Simulation summary

Neutral Ag on the As site (Ag_{As}) (4-fold site) in tetragonal Ag4As3Ba2Bi (space group #115) (30-atom supercell, referenced to the pure elements) was studied in r2SCAN (remark: doubtful), where its defect formation enthalpy ΔH_f equals 0.17 eV.